Simulation summary

rhombohedral Cd₂Pb₃S₃Se₂ (space group R-3m); GGA-PBEsol; median photon energy hν for optical transitions 3.005 eV